r2SCAN meta-GGA gives the neutral V(Ba) defect (site 2 of 2) in trigonal BiRh2Ba3O9 (P-3m1) (30 atoms/cell) (remark: doubtful: the moment doesn't fit the electron count, so bands are partly filled on this k-mesh) a cell spin magnetic moment of 7.876 Bohr magnetons and a largest single-site spin moment (m_max) of 1.025 Bohr magnetons.

r²SCAN+rVV10 gives the neutral V(As) defect (site 6 of 6) in monoclinic Al5Ga3As8 (Cm) (32 atoms/cell) a cell spin magnetic moment of 0.926 Bohr magnetons and a largest single-site spin moment (m_max) of 0.076 Bohr magnetons.

MS0 predicts that Cd substituting for Li in Li3NbO4 (I-43m) (1 in 12) has a cell spin magnetic moment of 0.999 Bohr magnetons and a largest single-site spin moment (m_max) of 0.677 Bohr magnetons.

r²SCAN+rVV10 predicts that the Cd(W) defect (site 2 of 2) in γ-tungsten trioxide (1 in every 8 substituted) has a cell spin magnetic moment of 2 Bohr magnetons and a largest single-site spin moment (m_max) of 1.072 Bohr magnetons.

PBEsol+SOC predicts that the As(O) defect (next to 6 Sr) in cubic Sr3BaO4 (Pm-3m) (1 in every 16 substituted) has a cell spin magnetic moment of 0.968 Bohr magnetons and a maximum magnitude of the site-projected orbital moment of 0.052 Bohr magnetons.

DFT (PBEsol) predicts that the Sn(I) defect (site 3 of 4) in triclinic PdBaI4O12 (P1) (doped with 12.5% tin) has a cell spin magnetic moment of 1 Bohr magnetons and a largest single-site spin moment (m_max) of 0.368 Bohr magnetons.

DFT-LDA gives Sb substituting for S (next to 2 Hg and 2 Zn) in HgZn2S3 (Cm) (1 in 15) (remark: doubtful: the moment doesn't fit the electron count, so bands are partly filled on this k-mesh) a cell spin magnetic moment of 0.828 Bohr magnetons and a largest single-site spin moment (m_max) of 0.293 Bohr magnetons.

DFT-LDA predicts that vanadium substituting for Zr in monoclinic ZrGe2N4 (Cc) (1 in every 4 substituted) has a cell spin magnetic moment of 0.979 Bohr magnetons and a largest single-site spin moment (m_max) of 0.960 Bohr magnetons.

r²SCAN+rVV10 predicts that the C(As) defect in orthorhombic Cu2K4AsSb (Amm2) (1 in every 4 substituted) has a cell spin magnetic moment of 1 Bohr magnetons and a largest single-site spin moment (m_max) of 0.294 Bohr magnetons.

r2SCAN meta-GGA predicts that the neutral H(i) defect in orthorhombic Sn2Ge3Si3 (Amm2) (32 atoms/cell) (remark: doubtful: the moment doesn't fit the electron count, so bands are partly filled on this k-mesh) has a cell spin magnetic moment of 0.778 Bohr magnetons and a largest single-site spin moment (m_max) of 0.063 Bohr magnetons.

r2SCAN meta-GGA predicts that a neutral H interstitial in LiCaN (P42/mmc) (24-atom cell) (remark: doubtful) has a cell spin magnetic moment of 0.111 Bohr magnetons and a largest single-site spin moment (m_max) of 0.003 Bohr magnetons.

HSE06 hybrid DFT predicts that the Bi(Mn) defect in tetragonal MnYb2Se4 (I41/amd) (1 in every 4 substituted) (remark: 4f moments left out) has a cell spin magnetic moment of 14.88 Bohr magnetons and a largest single-site spin moment (m_max) of 4.445 Bohr magnetons.

r²SCAN+D3(BJ)-ATM predicts that the Sb(Se) defect (site 1 of 2) in orthorhombic CdBeSe2 (Pna21) (1 in every 16 substituted) has a cell spin magnetic moment of 1 Bohr magnetons and a largest single-site spin moment (m_max) of 0.218 Bohr magnetons.

PBEsol+SOC gives the neutral P(S) defect in a sheet of CdAg2P2S6 (33 atoms/cell) a cell spin magnetic moment of 1 Bohr magnetons, a largest single-site spin moment (m_max) of 0.280 Bohr magnetons and a maximum magnitude of the site-projected orbital moment of 0.005 Bohr magnetons.

r2SCAN meta-GGA gives the Fe(Al) defect in orthorhombic AlScN2 (Pmc21) (1 in every 8 substituted) a cell spin magnetic moment of 5 Bohr magnetons and a largest single-site spin moment (m_max) of 3.800 Bohr magnetons.

vdW-DF-cx predicts that the neutral Mn(i) defect in rhombohedral MnCaF6 (R-3) (32 atoms/cell) has a cell spin magnetic moment of 19 Bohr magnetons and a largest single-site spin moment (m_max) of 4.382 Bohr magnetons.

GAM predicts that the Cl(O) defect in antiperovskite SnBa3O (Pm-3m) (1 in every 8 substituted) (remark: doubtful) has a cell spin magnetic moment of 0.038 Bohr magnetons and a largest single-site spin moment (m_max) of 0.001 Bohr magnetons.

DFT (PBEsol) gives the Er(Al) defect in rocksalt aluminum nitride (doped with 12.5% erbium) a cell spin magnetic moment of 3 Bohr magnetons and a largest single-site spin moment (m_max) of 2.753 Bohr magnetons.

DFT (PBEsol) gives the N(O) defect (site 2 of 4) in monoclinic lithium barium phosphate (1 in every 24 substituted) a cell spin magnetic moment of 1 Bohr magnetons and a largest single-site spin moment (m_max) of 0.495 Bohr magnetons.

HSE06 hybrid DFT gives Bi substituting for Cu (site 1 of 2) in BaCu3O4 (Cmmm) (8.33% Bi) (remark: doubtful) a cell spin magnetic moment of 4 Bohr magnetons and a largest single-site spin moment (m_max) of 0.643 Bohr magnetons.

HLE17 gives the H(O) defect in stishovite (silica) (doped with 6.25% hydrogen) a cell spin magnetic moment of 1 Bohr magnetons and a largest single-site spin moment (m_max) of 0.238 Bohr magnetons.

rVV10 gives the neutral S(Sb) defect in orthorhombic antimony sulfobromide (Pnma) (24 atoms/cell) a cell spin magnetic moment of 1 Bohr magnetons and a largest single-site spin moment (m_max) of 0.248 Bohr magnetons.

r2SCAN meta-GGA gives the N(O) defect in tetragonal magnesium orthosilicate (I-42d) (1 in every 24 substituted) a cell spin magnetic moment of 1 Bohr magnetons and a largest single-site spin moment (m_max) of 0.605 Bohr magnetons.

OFR2 gives the neutral B(i) defect in tetragonal PdCo3 (P4/mmm) (32 atoms/cell) (remark: doubtful) a cell spin magnetic moment of 43.53 Bohr magnetons.

r²SCAN+D3(BJ) predicts that a neutral Sc-on-Li antisite in LiScTi2O6 (R3) (40-atom cell) has a cell spin magnetic moment of 2 Bohr magnetons and a largest single-site spin moment (m_max) of 0.272 Bohr magnetons.

DFT-LDA gives the P(Se) defect (site 1 of 7) in trigonal SnHf4S3Se7 (P3m1) (doped with 14.3% phosphorus) (remark: doubtful) a cell spin magnetic moment of 0.056 Bohr magnetons and a largest single-site spin moment (m_max) of 0.011 Bohr magnetons.

PBEsol+D3(BJ) predicts that the neutral V(Na) defect (next to 2 Cl and 4 H) in tetragonal Na5HCl4 (I4/mmm) (30 atoms/cell) has a cell spin magnetic moment of 1 Bohr magnetons and a largest single-site spin moment (m_max) of 0.914 Bohr magnetons.

TASK predicts that Cd substituting for Si (site 3 of 4) in 8H-SiC (P63mc) (3.12% Cd) (remark: doubtful: the moment doesn't fit the electron count, so bands are partly filled on this k-mesh) has a cell spin magnetic moment of 0.875 Bohr magnetons and a largest single-site spin moment (m_max) of 0.091 Bohr magnetons.

r2SCAN meta-GGA gives the As(S) defect (5-fold site) in orthorhombic CsPS3 (Immm) (1 in every 18 substituted) a cell spin magnetic moment of 1 Bohr magnetons and a largest single-site spin moment (m_max) of 0.333 Bohr magnetons.

HSE06 hybrid DFT predicts that the neutral V(Ni) defect (site 2 of 5) in tetragonal Ni14MnTa (P4/mmm) (32 atoms/cell) has a cell spin magnetic moment of 22.84 Bohr magnetons and a largest single-site spin moment (m_max) of 3.931 Bohr magnetons.

HSE06 hybrid DFT gives Li substituting for Cd in CdP2 (Pna21) (1 in 8) (remark: doubtful) a cell spin magnetic moment of 0.250 Bohr magnetons and a largest single-site spin moment (m_max) of 0.048 Bohr magnetons.

r²SCAN+D3(BJ) gives a neutral Hf vacancy in Cu2HfBr6 (R-3) (36-atom cell) a cell spin magnetic moment of 4.001 Bohr magnetons and a largest single-site spin moment (m_max) of 0.358 Bohr magnetons.